Calculated properties

According to PBE, CdZnP4 (F222) (on the lattice of CdZnAs4) has a Debye temperature Θ_D from the average sound velocity of 268.5 K. According to PET-OMAD-S+D3(BJ) (machine-learned potential), Al2 As6 In5 Sb1 (No. 44) has a Debye temperature Θ_D from the average sound velocity of 242.7 K.